crystal & system & theory & remark & energy of the uncleaved crystal above the bulk monoclinic phase (space group P21/c) [meV per cation] \\
\hline
free-standing rhombohedral (R3) HfO2(111) slab with 3 cation layers & orientation given for a 5.1 × 5.1 × 5.1 Å bulk cell, uncapped, face labels follow the film's initial, as-cut polarization & r²SCAN on r²SCAN+rVV10 geometries & not checked against measurements & 203.7 \\
polar o-phase (Pca21) Hf0.5Zr0.5O2 (001) film with 4 layers of metal ions and vacuum on both sides & each surface takes up 2 H2O per 26 Å² cell, polar direction c, Hf and Zr ordered in alternate layers, face polarities refer to the film as cut & LDA on r²SCAN+rVV10 geometries & not checked against measurements & 43.9 \\
polar o-phase (Pca21) ZrO2 (011) film with 8 layers of metal ions and vacuum on both sides & polar c axis, in-plane lattice parameters relaxed, as-cut surface areas, clean surfaces, faces labeled by the as-cut polarization & one-shot HSE06 on r²SCAN+rVV10 orbitals and geometries & not checked against measurements & 62.4 \\